First-principles data

Task: estimate the r2SCAN+rVV10 result for a surface Si atom (bonded to 3 N, and to N of the adsorbate; 0.3 Å below the adsorbate-free surface's top heavy atom) beside intact adsorbed aniline on bare β-Si₃N₄ (0001) surface (θ = 0.67 nm⁻²) (remark: the surface is metastable, as it has a lower form).
Answer: minimum Si–N bond length 1.61 angstrom, maximum Si–N bond length 1.77 angstrom and substrate–adsorbate bond distance d(Si–N) 1.88 angstrom